{"formula": "Sn2S3Te", "sg": "P3m1", "case": "Sn_{i} (q = 0), 24-atom supercell", "xc": "r2SCAN+D3(BJ)", "density of states within about 0.4 eV of the Fermi level [states/eV per atom]": 0.305}
{"formula": "PtNi2", "case": "thin (001)-oriented layer, film thickness ~11 Å", "xc": "DFT (r2SCAN)", "net moment [μB per atom]": 0.7}
{"formula": "NbAuAl", "sg": "I4mm", "xc": "DFT-PBEsol", "elastic constant C13 [GPa]": 147.8, "elastic constant C33 [GPa]": 199.1, "elastic constant C44 [GPa]": 111.8, "Poisson's ratio (Hill average)": 0.334, "longitudinal speed of sound in a polycrystal [km/s]": 4.857, "transverse speed of sound in a polycrystal [km/s]": 2.423}
{"formula": "Ag6TeO6", "sg": "R-3", "xc": "MACE-MPA-0 (machine-learned potential)", "bulk modulus [GPa]": 51}
{"formula": "In2BiO5", "sg": "C2/c", "case": "(110) facet, d_slab = 10.0 Å", "xc": "DFT-PBEsol", "remark": "doubtful: the cells may differ in a second way, such as a distortion that only some of them made, so their differences needn't come from the stated change", "surface energy [J/m²]": 1.1}
{"formula": "Ti8Co6PdPt", "sg": "P2/m", "xc": "DFT-PBEsol", "remark": "doubtful", "energy of formation [eV per atom]": -0.4}
{"formula": "AgTeSe4", "sg": "P2/c", "case": "(110) surface, 7.9 Å film", "xc": "DFT-PBEsol", "surface energy [J/m²]": 0.1}
{"formula": "GaAl5PAs5", "sg": "Pmm2", "case": "Ge_{P}, 1 out of 4", "xc": "DFT-PBEsol", "calculated widest gap near the Fermi level [eV]": 1.018, "calculated gap between filled and empty levels [eV]": 0.000}
{"formula": "ZrTi2Sn2S10", "sg": "P3m1", "case": "O_{i} (q = 0), relative to the pure elements, supercell of 45 atoms", "xc": "HSE06+D3(BJ)", "remark": "doubtful: it includes the strain energy of another functional's geometry", "defect formation energy [eV]": -0.9}
{"formula": "Fe3Ge", "sg": "Fm-3m", "case": "Pt_{Fe} (next to 8 Fe), 16.7% Pt substitution", "xc": "hybrid DFT (HSE06)", "density of states within about 0.4 eV of the Fermi level [states/eV per atom]": 0.343, "spin polarisation near the Fermi level [%]": -36.78, "net spin moment of the cell [μB]": 14.99, "largest spin moment on one atom [μB]": 3.220}
{"formula": "GaAl2N2P", "sg": "P3m1", "case": "(11-20) facet, d_slab = 10.0 Å", "xc": "DFT (LDA)", "remark": "doubtful: it includes the strain energy of another functional's geometry", "surface energy [J/m²]": 0.9}
{"formula": "SrAcFeO4", "sg": "I4mm", "case": "Sn_{Fe}, 1 out of 5", "xc": "DFT (r2SCAN)", "lattice constant a [Å]": 3.952, "lattice constant c [Å]": 13.01, "mean distance from the doped site to its 4 nearest neighbours [Å]": 2.012, "change in volume per atom [%]": 2.531}
{"formula": "CaF2", "sg": "Fm-3m", "case": "Cd_{Ca}, 1 out of 16", "xc": "hybrid DFT (HSE06)", "lattice constant a [Å]": 5.465, "mean distance from the doped site to its 8 nearest neighbours [Å]": 2.359, "change in volume per atom [%]": -0.157}
{"formula": "Ca2ZrSnS6", "sg": "P2_1/c", "case": "(010) facet, d_slab = 10.5 Å", "xc": "PET-OMAD-S (machine-learned potential)", "surface energy [J/m²]": 0.6}
{"formula": "Mg3Cd5Te8", "sg": "Pm", "case": "V_{Mg} (q = 0) (site 3 of 3), 32-atom supercell", "xc": "DFT (LDA)", "remark": "doubtful: the moment doesn't fit the electron count, so bands are partly filled on this k-mesh", "net spin moment of the cell [μB]": 1.828, "largest spin moment on one atom [μB]": 0.488}
{"formula": "Cs2SnZn2Te4", "sg": "C2/m", "xc": "DFT (LDA)", "remark": "doubtful: it includes the strain energy of another functional's geometry", "energy of formation [eV per atom]": -0.6}
{"formula": "MgIn2As2", "sg": "P63/mmc", "xc": "PET-OMat-S (machine-learned potential)", "elastic constant C44 [GPa]": 14.66, "Poisson's ratio (Hill average)": 0.308, "longitudinal speed of sound in a polycrystal [km/s]": 3.727, "transverse speed of sound in a polycrystal [km/s]": 1.965, "elastic Debye temperature [K]": 221.8}
{"formula": "HgZn3Se2Te2", "sg": "R3m", "case": "Cd substituting for Zn (site 2 of 3), 1 in 12", "xc": "hybrid DFT (HSE06)", "calculated widest gap near the Fermi level [eV]": 0.492, "calculated gap between filled and empty levels [eV]": 0.492}
{"formula": "A15 Ta3Au", "sg": "Pm-3n", "case": "Sc substituting for Ta, 8.33% Sc", "xc": "r2SCAN+SOC", "density of states within about 0.4 eV of the Fermi level [states/eV per atom]": 0.900}
{"formula": "rutile IrO2", "case": "Na_{Ir}, 1 out of 8", "xc": "DFT-PBEsol", "density of states within about 0.4 eV of the Fermi level [states/eV per atom]": 0.526}
{"formula": "TaNb2Mo3", "sg": "Pmma", "case": "(100) facet, d_slab = 9.1 Å", "xc": "hybrid DFT (HSE06)", "calculated band gap [eV]": 0.0}
{"formula": "Hf6C3N2O", "sg": "C2/m", "case": "(100) facet, d_slab = 13.7 Å", "xc": "SevenNet-0 (machine-learned potential)", "surface energy [J/m²]": 1.6}
{"formula": "ZrTa2WC4", "sg": "R3m", "case": "(11-20) facet, d_slab = 6.3 Å", "xc": "DFT (r2SCAN)", "density of states within about 0.2 eV of the Fermi level [states/eV per atom]": 0.407}
{"formula": "brownmillerite-type Ca2Al2O5", "xc": "PBEsol+D3(BJ)", "calculated widest gap near the Fermi level [eV]": 3.613, "calculated gap between filled and empty levels [eV]": 3.613}
{"formula": "PdAu3", "sg": "Pmm2", "case": "V_{Au} (q = 0) (site 1 of 3), 32-atom supercell", "xc": "hybrid DFT (HSE06)", "density of states within about 0.4 eV of the Fermi level [states/eV per atom]": 0.256}
{"formula": "LaAu10Ag2", "sg": "P-1", "case": "H_{i} (q = 0), relative to the pure elements, supercell of 26 atoms", "xc": "hybrid DFT (HSE06)", "remark": "doubtful: it includes the strain energy of another functional's geometry", "defect formation energy [eV]": 0.7}
{"formula": "TaCo", "sg": "P63/mmc", "case": "(10-10) surface, 4.3 Å film", "xc": "mBEEF", "net moment [μB per atom]": 0.7}
{"formula": "cubic Laves phase PuPt2", "xc": "PBEsol+SOC", "density of states within about 0.4 eV of the Fermi level [states/eV per atom]": 1.917, "largest spin moment on one atom [μB]": 4.704, "largest orbital moment on one atom, in size [μB]": 2.612}
{"formula": "Rb2KOCl", "sg": "Cmcm", "case": "(110) facet, d_slab = 15.8 Å", "xc": "optPBE-vdW", "calculated smallest direct gap [eV]": 0.550}
{"formula": "VPtAl2", "sg": "P4/mmm", "xc": "DFT (r2SCAN)", "lattice constant a [Å]": 3.983, "lattice constant c [Å]": 3.570}
{"formula": "RbScTe2", "sg": "R-3m", "xc": "PET-OMat-S (machine-learned potential)", "shear modulus (Hill average) [GPa]": 17.56, "Young's modulus (Hill average) [GPa]": 43.85, "elastic constant C11 [GPa]": 53.35, "elastic constant C12 [GPa]": 14.67, "elastic constant C13 [GPa]": 18.00, "elastic constant C33 [GPa]": 53.40}
{"formula": "Ca2LaSbO6", "sg": "P2_1/c", "xc": "hybrid DFT (HSE06)", "volume [Å³ per atom]": 14}